Computed values

Q: What does DFT (PBE) give for lanthanum lead bromide (La₄Pb₂Br) (No. 122)?
A: The E_f is -0.77 eV per atom.